At the LDA level, a rhombohedral La2CuSi(11-20) slab (space group No. 160) (4.2-Å-thick slab) (remark: doubtful: it includes the strain energy of another functional's geometry) shows a surface energy per unit area of 1.14 J m⁻².